{"formula": "TaPt", "sg": "P4/nmm", "case": "substitutional Pd impurity at the Pt site (Pd_Pt), 1 out of 16", "xc": "PET-OMat-S (machine-learned potential)", "substitution energy [eV]": 0.45}
{"formula": "Ta₃Nb₂C₅", "sg": "Immm", "case": "(010) face, 8.9 Å thick film", "xc": "r²SCAN", "specific surface energy [J m-2]": 1.62}
{"formula": "B2 MnPd", "experiment": "MnPd (CuAuI type, P4/mmm): ordered moment 4.4 μB (for Mn, 298 K, neutron diffraction)", "xc": "MS-B86bl", "average DOS within approximately ±0.4 eV of the Fermi level [states/eV per atom]": 0.509, "maximum site-projected spin moment [μ_B]": 4.133}
{"formula": "FeZrBr₆", "sg": "C2/m", "xc": "rVV10", "maximum site-projected spin moment [μ_B]": 3.463}
{"formula": "In₂AsSb", "sg": "C2/m", "case": "(010) face, 10.1 Å thick film", "xc": "r²SCAN", "work function [eV]": 4.58}
{"formula": "Nb₄InTe₄Se₄", "sg": "F4̄3m", "case": "(001) face, 5.5 Å thick film", "xc": "r²SCAN", "average nearest-neighbor distance ⟨dNN⟩ [Å]": 2.619, "height difference between the highest and lowest nuclei in the film [Å]": 3.285, "minimum nearest-neighbour distance [Å]": 2.492}
{"formula": "V5MnRu4", "sg": "P4/mmm", "case": "(110) surface, 8.3 Å film", "xc": "HSE", "work function [eV]": 4.81}
{"formula": "TiRh3", "sg": "Pm-3m", "case": "Zr substituting for Ti, 12.5% Zr", "xc": "r²SCAN", "average DOS within approximately ±0.4 eV of the Fermi level [states/eV per atom]": 0.833}